La2ZnO4 (Pnma) by r2SCAN+rVV10 => net magnetic moment μ 0.00 μ_B/atom
NiZnGa (P42/mmc) by PBEsol with the coupling to phonons => electronic heat capacity coefficient γ<sub>el</sub> 3.40 mJ/(mol K²)
Y2Ir2Sn (C2/c) by r2SCAN meta-GGA => theoretical bandgap 0.00 eV
tetragonal Ag<sub>5</sub>Te<sub>3</sub> (I4/mcm), (3 2 1) facet by r2SCAN+rVV10 => surface formation energy 0.36 J m⁻²
In4SbSe3 (I4/mmm) by the Boltzmann equation for a metal (on r2SCAN's electron-phonon coupling, with PBEsol's spin-orbit correction) => electron MFP at room temperature (r²SCAN, incl. SOC correction if any) 5.0 nm, ρ<sub>ph</sub>(300 K) from r2SCAN with any SOC correction 34.15 μΩ-cm, electrical resistivity of a square nanowire 8 nm wide at room temperature (r2SCAN, with any SOC correction) 49.9 μΩ-cm, electron mean free time in the Drude model at room temperature 4.87 fs, resistivity anisotropy ρ<sub>max</sub>/ρ<sub>min</sub> (r2SCAN, with any spin-orbit correction) 1.06, lowest principal value of ρ<sub>e</sub>-ph at room temperature from r2SCAN with any correction for spin-orbit interaction 33.55 μΩ-cm
orthorhombic CoAsS (Pca2<sub>1</sub>) by BSE on r2SCAN => linear dichroism in S K-edge XAS 0.03 Mb, redshift of the first sulfur K-edge peak from the conduction band onset by the Bethe-Salpeter equation -0.3 eV
rhombohedral La<sub>2</sub>NiOsO<sub>6</sub> (R-3) by Meep, on r2SCAN with the gap of HSE06 => contrast for dense lines and spaces on the mask 99.9 %, mask ΔBF between two pitches 14.5 nm
orthorhombic Sc<sub>5</sub>Zn<sub>2</sub>Sb (Cmcm), gap: HSE06, wavelength: 365, period: 100, width: 30, height: 150 by r2SCAN, with independent particles => film refractive index at 365 nm 2.28, extinction coefficient k of the film at 365 nm 1.87
monoclinic Ho<sub>3</sub>Co<sub>2</sub>Ge<sub>4</sub> (C2/m) by r2SCAN meta-GGA => ΔE<sub>f</sub> -0.74 eV per atom
cubic Fe<sub>5</sub>Co<sub>3</sub> (Im-3m) by r2SCAN meta-GGA => largest atom-resolved magnetic moment 2.96 Bohr magnetons, saturation magnetisation μ_0M_s 2.43 T, modulus of the electron spin polarization P(E<sub>F</sub>) 9 %, energy by which FM order is favored over the best competing order 219 meV per magnetic atom
yttrium gold telluride Y5AuTe4 (No. 87) by r2SCAN meta-GGA (remark: without scattering by electrons; metallic, and in good metals electrons carry most of the heat; the lattice part leaves out scattering by electrons, so may be too high) => κ<sub>lat</sub> along the a axis at room temperature from the phonon Boltzmann equation in r2SCAN 6.29 W/mK, b-axis lattice thermal conductivity at room temperature from the Boltzmann transport equation with r2SCAN 6.29 W/mK, lattice thermal conductivity κ<sub>L</sub> in the c direction at room temperature from the phonon BTE with the r2SCAN functional 11.37 W/mK, isotopically pure average lattice thermal conductivity at room temperature (r2SCAN, BTE) 8.11 W/mK, largest eigenvalue of κ<sub>lat</sub> (r2SCAN, phonon BTE, T = 300 K) 11.37 W/mK
rhombohedral Sc<sub>3</sub>Pd<sub>4</sub> (R-3) by r2SCAN meta-GGA => ΔE<sub>f</sub> -0.92 eV per atom
tetragonal Ba<sub>4</sub>In<sub>2</sub>Te<sub>2</sub>S<sub>5</sub> (P4/mbm), (1 0 0) facet by r2SCAN+rVV10 => ionization energy 5.10 eV
trigonal Pb<sub>3</sub>SnO<sub>8</sub> (P3<sub>2</sub>21) by r2SCAN meta-GGA => D<sub>calc</sub> 7.31 g/cc, energy relative to competing phases 347 meV/atom, cohesive energy 3.71 eV per atom
YPt2In (P63/mmc), (10-16) surface by r2SCAN meta-GGA => E<sub>vac</sub> − E<sub>F</sub> 3.56 eV
tetragonal ZnInGeAs<sub>3</sub> (I-42d), (1 1 0) facet by r2SCAN meta-GGA => surface formation energy 0.63 J m⁻²